Q: What does DFT (r2SCAN) give for YNiO3 [R-3c]?
A: The Curie temperature T_C is 457 K, the T_ord (mean field) is 729 K, the Weiss constant θ is 729 K and the energy span of the magnon dispersion is 951 meV.